Computed values

compound; space group; case; method; remark; result
amorphous In2O3; -; "O atom (of a hydroxyl; neighbours In at 2.24 Å (which has 6 O), In at 2.26 Å (6 O), In at 2.27 Å (6 O); H at 0.996 Å; 1.0 Å from the defect) at interstitial H (charge -1; as a hydroxyl; nearest metals In at 2.9 Å, In at 2.9 Å, In at 2.9 Å, In at 3.0 Å and In at 3.0 Å)"; r²SCAN; "such values missed their lab check; a learned potential made the glass; it may ionize in a larger cell; metals trap two of the electrons, and in HSE06 such forms are almost never as stable as charge +1; includes a lasting rearrangement of the glass"; "quadrupole coupling C_Q of ¹⁷O -4.96 MHz; field-gradient asymmetry η 0.16"
amorphous phase of In-Ga-Zn-O with 1:4:1 cation stoichiometry; -; "Ga atom (neighbours O at 1.93, 1.96, 1.98 and 2.04 Å; nearest metal Ga at 2.81 Å; 1.82 Å from the defect) with the most spin in its sphere at an O vacancy (charge +1; the missing O was bonded to 1 In, 2 Ga and 1 Zn; nearest metals Ga at 1.8 Å, In at 2.3 Å, Zn at 2.7 Å, Ga at 2.8 Å and Zn at 3.2 Å)"; r²SCAN; "not checked against measurements; a learned potential made the glass; this method's Ga and In couplings were 30 to 70% too small in two measured radicals; the isotropic part lacks core polarization; this form is never the stable one in HSE06"; "isotropic ⁶⁹Ga hyperfine coupling 1806 MHz; principal ⁶⁹Ga hyperfine value (smallest in size) 1746 MHz; principal ⁶⁹Ga hyperfine value (middle in size) 1749 MHz; principal ⁶⁹Ga hyperfine value (largest in size) 1922 MHz"
sphalerite-type Al₀.₆₇Sc₀.₃₃N with 6.25% Mg occupancy of the cation sites and a compensating vacancy fraction of 2.08% on the N sites; -; cell and ions relaxed to zero stress, single Al₂₉Sc₁₆Mg₃N₄₇ SQS cell; r²SCAN+rVV10; -; volume per cation site 23.76 Å³
adsorbed GeCl₄ on the clean (001) surface of C54-TiSi₂; -; coverage 0.64 per nm², reacted: split into Ge (on Si) and 4 × Cl (on Ti), 4 Ge-Cl bonds opened; optB88-vdW; "not checked against measurements; the thin slab distorts; the surface is metastable, as it has a lower form"; reactive adsorption energy from the gas (negative if exothermic) -6.78 eV
a-InGaZnO₄ at a low density of 4.75 g/cm³; -; "O atom (bonded to 1 In and 2 Ga; 3.05 Å from the defect) at interstitial H (charge -1; as a hydroxyl; nearest metals Zn at 2.5 Å, In at 2.8 Å, Ga at 2.9 Å, In at 2.9 Å and Ga at 3.5 Å)"; HSE06 on r²SCAN geometries; "such values missed their lab check; a learned potential made the glass; it may ionize in a larger cell; metals trap two of the electrons, and in HSE06 such forms are almost never as stable as charge +1; includes a lasting rearrangement of the glass"; quadrupole coupling C_Q of ¹⁷O 5.77 MHz
bare W(110); -; "HfCl4 adsorbed on a full inhibitor layer of iodoethane (bound by EtI → C2H4* + I* + ½ H2; 2.7 per nm²), less one molecule per cell,, 1.48 nm² cell"; transition-state theory on rev-vdW-DF2//r²SCAN+rVV10; "not checked against measurements; the inhibitors move aside, over an unknown barrier; the reference layer relaxed to a lower form; with estimated vibrations"; "Arrhenius activation energy of molecular desorption (250 °C) 1.56 eV; log10 of the rate constant of molecular desorption in s⁻¹ (150 °C) -0.9; log10 of the rate constant of molecular desorption in s⁻¹ (250 °C) 2.7; log10 of the rate constant of molecular desorption in s⁻¹ (350 °C) 5.1"
isolated Ni⁰–Lu⁰ atom pair; -; lowest state found, referenced to the free atoms; scalar-relativistic LDA; not checked against measurements; "interaction energy (1.3 Å apart) 22.93 eV; interaction energy (1.4 Å apart) 11.44 eV; interaction energy (1.5 Å apart) 4.550 eV; interaction energy (1.6 Å apart) 0.455 eV; interaction energy (1.8 Å apart) -3.357 eV; interaction energy (2 Å apart) -4.522 eV"
aniline adsorbed on bare CoSi2(111), ending in a Si-Co-Si trilayer; -; molecular adsorbate, areal density 0.91 nm⁻²; r²SCAN+rVV10; not checked against measurements; adsorption energy (negative if bound) -1.30 eV
pre-reaction complex of the gas-phase reaction MoO₂Br₂ + C₆H₅OH → MoO₂(OC₆H₅)Br + HBr; -; "singlet; second reactant: a molecular model of a phenolic hydroxyl; surface modeled: an oxidised carbon mask, or a resist"; ωB97M-V//ωB97X-D3(BJ); not checked against measurements; enthalpy at 298 K relative to the separated reactants -32.8 kJ/mol
Mo₃Si; #223; F interstitial (Fᵢ), another low-energy site, F with 1 Si and 3 Mo neighbors, 1.35 Å from the nearest ideal Si lattice position; r²SCAN+rVV10 on rescaled r²SCAN geometries; not checked against measurements; "relative energy (above r2SCAN's most stable site, which has F next to 1 Si and 3 Mo; without zero-point energy) 0.03 eV"
isolated Sr⁰–Ba⁰ atom pair; -; lowest state found, referenced to the free atoms; scalar-relativistic r²SCAN; not checked against measurements; "interaction energy (1.4 Å apart) 67.67 eV; interaction energy (1.5 Å apart) 48.38 eV; interaction energy (1.6 Å apart) 34.92 eV; interaction energy (1.8 Å apart) 18.44 eV; interaction energy (2 Å apart) 9.618 eV; interaction energy (2.2 Å apart) 4.977 eV"
amorphous phase of In-Ga-Zn-O with 1:2:1 cation stoichiometry; -; "O atom (bonded to 2 In and 2 Ga; 3.74 Å from the defect) at an O vacancy holding one H (charge +1; as H on metal; the missing O was bonded to 1 In, 1 Ga and 1 Zn; nearest metals Ga at 1.7 Å, Zn at 1.9 Å, In at 2.9 Å, Zn at 3.5 Å and Ga at 3.5 Å)"; LAK on r²SCAN geometries; "such values missed their lab check; a learned potential made the glass; includes a lasting rearrangement of the glass"; quadrupole coupling C_Q of ¹⁷O 2.18 MHz